Computed values

* Co7In [Fm-3m]: DFT (r2SCAN) (remark: doubtful) electronic density of states near the Fermi level (within about 0.2 eV) 0.836 states/eV per atom
* Ru3CuPtNi7 [No. 47], cell parameters taken from Fe3CuPtNi7: hybrid DFT (HSE06) theoretical energy gap 0.00 eV
* MgTiVO4 [No. 8]: EV93 (remark: not the ground state) electronic density of states near the Fermi level (within about 0.2 eV) 0.249 states/eV per atom, spin polarization P close to the Fermi level 33.61 %, maximum spin magnetic moment on a single atom 2.140 μ_B
* Pd4CuIn [No. 216]: DFT (r2SCAN) lowest optical-branch frequency at the BZ center (negative for an imaginary mode) -73.36 cm-1
* HfCo4Ge6 [I-42m], +0.5% uniaxial strain along [110]: vdW-DF2 electronic density of states near the Fermi level (within about 0.4 eV) 0.525 states/eV per atom
* SnSeTe, two-dimensional crystal, both in-plane lattice constants changed by +1%: hybrid DFT (HSE06) theoretical direct gap E_g,dir 0.924 eV
* Y4LuP5 [I4/m], +3% biaxial strain in the (001) plane: DFT (PBEsol) mean atomic volume 22.8 Å³ per atom
* Ag4Hg2Si2SeSTe6 [No. 1]: hybrid DFT (HSE06) theoretical energy gap 0.64 eV
* Co2SiGe [No. 4]: DFT (r2SCAN) mean atomic volume 11.3 Å³ per atom
* Y3Li4Ge4 [No. 71]: r2SCAN+rVV10 electronic density of states near the Fermi level (within about 0.4 eV) 0.225 states/eV per atom
* Fe7Pd [No. 139]: SevenNet-0 (machine-learned potential) lowest optical-branch frequency at the BZ center (negative for an imaginary mode) 73.65 cm-1
* C22Br14 [C2/m]: HSE06+D3 mean atomic volume 21.5 Å³ per atom